Calculated properties

low-cristobalite SiO$_{2}$(101) surface with 4.9 Cl per 100 Å², etch step (*O)SiCl3 + Cl2(g) → *OCl + SiCl4(g) (Cl2 breaking the last Si-O back bond; once the site has reacted with 2 HCl), 1.63 nm² cell by transition-state theory on RPBE//r2SCAN+rVV10 (remark: r2SCAN+rVV10 missed its lab check on barriers; a lower path may exist; this method's largest rise lies between other states) → log10 of the reaction rate per free site in s⁻¹ from the gas phase at 1 Torr and 25 °C -40.0, log10 of the reaction rate per free site in s⁻¹ from the gas phase at 1 Torr and 250 °C -21.9, log10 of the reaction rate per free site in s⁻¹ from the gas phase at 1 Torr and 600 °C -12.1
F on O's site in amorphous In-Ga-Zn oxide (In:Ga:Zn = 4:1:1) by HISS (remark: a learned potential made the glass; not checked against measurements; the sites that gave a value needn't be typical; some of the neutral vacancies are shallow in r2SCAN, and may ionise in a larger cell) → standard deviation over sites of the Fermi level, counted upwards from the conduction band minimum, at which the ion takes two electrons and parts into a neutral O vacancy and a distant ion (charge +1) 0.14 eV
indium zinc oxide (amorphous, 1 In per 1 Zn), Zn atom (neighbours O at 1.93, 1.96 and 2.11 Å; H at 1.70 Å; nearest metal Zn at 2.62 Å; 1.7 Å from the defect) at interstitial H (charge -1; as H on metal; nearest metals Zn at 1.7 Å, Zn at 1.7 Å, Zn at 2.1 Å, In at 3.4 Å and Zn at 3.5 Å) by LAK ΔSCF on r2SCAN geometries (remark: not checked against measurements; a learned potential made the glass; usually not the lowest form at this charge; includes a lasting rearrangement of the glass; without the cell's charged background, about 0.2 eV higher per unit of positive charge) → Zn 2p BE shift vs. mean Zn BE of the defect-free film 0.38 eV
polar orthorhombic (Pca21) Hf0.5Zr0.5O2 with La on 3.12% of the cation sites, Gd on 3.12% of the cation sites and compensating vacancies on 1.56% of the O sites, stress-free, one quasi-random Hf15Zr15LaGdO63 cell, uniform polarization reversal through the tetragonal structure by HSE06 on r2SCAN+rVV10 geometries (remark: 4f levels left out) → computed bandgap energy (at the transition state) 5.13 eV